DFT results

When Mn2Co2Al in I4/mmm is calculated with r2SCAN, the net magnetic moment μ is 0.0 μB per atom.
When GaV₃Si₅ in P3₁21 is calculated with r2SCAN, the net magnetic moment μ is 0.0 μB per atom.
When NbCuS₃ in Pnma is calculated with r2SCAN, the net magnetic moment μ is 0.0 μB per atom.
When Gd₂Hf₂O₇ (gadolinium hafnate) in Fd-3m is calculated with BEEF-vdW, the net magnetic moment μ is 0.0 μB per atom.
We ran r2SCAN on PtMo15O47 in P1 and found that its net magnetic moment μ is 0.0 μB per atom.
We ran r2SCAN+rVV10 on ordered Hg₀.₈Cd₀.₂S in P3m1 and found that its net magnetic moment μ is 0.0 μB per atom.
When Y₃SiN₄F in I4/mcm is calculated with r2SCAN, the net magnetic moment μ is 0.0 μB per atom.
When PdMo13S26 in P-3 is calculated with HSE06+D3, the net magnetic moment μ is 0.0 μB per atom.
When Ga₂Pt₂Si in P-3m1 is calculated with r2SCAN, the net magnetic moment μ is 0.0 μB per atom.
We ran r2SCAN on CsAcS2 in P63/mmc and found that its net magnetic moment μ is 0.0 μB per atom.
When Y2SeS2 in Ibca is calculated with r2SCAN+rVV10, the net magnetic moment μ is 0.0 μB per atom.
When Be₃Ac₄O₉ in R3 is calculated with r2SCAN, the net magnetic moment μ is 0.0 μB per atom.